Simulation summary

Q: What does HSE06-D3(BJ)//r²SCAN+rVV10 give for the reaction GeH3(g) + H* → GeH4(g) (abstraction by a radical) at a surface Si atom on H-covered Si(110) (1.25 nm² cell) (remark: not checked against measurements)?
A: The energy of adsorption before reaction, with negative values for bound states is -0.29 eV, the energy of the separated products relative to the separated reactants is -0.29 eV, the reaction energy from separated reactants to adsorbed products, before desorption is -0.53 eV and the energy of desorption of the gaseous product is 0.25 eV.

Task: estimate the HSE06-D3(BJ)//r²SCAN+rVV10 result for the reaction O-Hf(C5H5)(NMe2)2* + H2S → O-Hf(C5H5)(NMe2)(SH)* + HNMe2 (co-reactant's ligand exchange; following O-H* + HfCp(NMe2)3 → O-Hf(C5H5)(NMe2)2* + HNMe2; the grafted Hf is bonded to one O of the surface) on α-cristobalite SiO2(101) with 4.9 single silanols per nm² (1.63 nm² cell) (remark: not checked against measurements).
Answer: energy of adsorption before reaction, with negative values for bound states -0.50 eV, energy of the separated products relative to the separated reactants -0.32 eV, ΔE_rxn from the separated reactants to the separated products, at the most favourable site found -0.52 eV, reaction energy from separated reactants to adsorbed products, before desorption -0.69 eV and energy of desorption of the gaseous product 0.37 eV

Task: estimate the rev-vdW-DF2//r²SCAN+rVV10 result for the reaction Hf-N-H* + WF6 → Hf-N-WF5* + HF (next cycle's ligand exchange; following N-H* + HfCl4 → N-HfCl3* + HCl and then N-HfCl3* + NH3 → N-HfCl2(NH2)* + HCl and then N-HfCl2(NH2)* + NH3 → N-HfCl(NH2)2* + HCl and then N-HfCl(NH2)2* + NH3 → N-Hf(NH2)3* + HCl; the grafted Hf is bonded to one N and two NH2 of the surface) on β-phase Si3N4(0001) with surface group densities of 6.0 nm⁻² (NH2) and 6.0 nm⁻² (NH) (lateral cell area of 1.50 nm²) (remark: not checked against measurements).
Answer: energy of adsorption before reaction, with negative values for bound states -1.43 eV

Task: estimate the HSE06-D3(BJ)//r²SCAN+rVV10 result for the reaction Si2H6(g) → SiH3* + SiH3* (dissociative adsorption) at the two atoms of one dimer (bare Si and bare Si) on H-terminated Si0.5Ge0.5(001)-(2×1) apart from the reaction site, pseudomorphically strained to Si (−2.0%) (lateral cell area of 2.36 nm²) (remark: not checked against measurements; one random arrangement of the alloy).
Answer: energy of adsorption before reaction, with negative values for bound states -0.64 eV and reaction energy with the separated reactants as the zero of energy, to the product -2.84 eV

Q: What does HSE06-D3(BJ)//r²SCAN+rVV10 give for the reaction H2(g) + Cl* → H* + HCl(g) (exchange with a surface group; the two bonds swap partners) at a surface C atom at a step's edge on otherwise H-covered 4H-SiC(0001) with bilayer steps (a neighbouring C bears H, 2.62 nm² cell) (remark: not checked against measurements)?
A: The energy of adsorption before reaction, with negative values for bound states is -0.08 eV.